Calculated properties

HSE06 predicts that Ge on Si's site next to O on N's site in beta-Si3N4 (P63/m) (charge 0, spin 1/2, on the N site with 3 Si at a mean 1.73 Å, about Cs symmetry, nucleus: N with 2 Si at 1.72 Å and 1 Ge at 1.86 Å, 1.86 Å from the atom with the most spin, mean of 2 alike) (remark: this charge is never the stable one) has a PAW-sphere p spin population of the atom of 0.052 electrons.

HSE06 gives a defect pair of a substitutional Sn impurity at the Si site and an O monovacancy in alpha-quartz SiO2 (charge +1, spin 1/2, about C1 symmetry, nucleus: O with 2 Si at 1.62 to 1.63 Å, 3.35 Å from the atom with the most spin) (remark: this charge is never the stable one) a PAW-sphere p spin population of the atom of 0.006 electrons.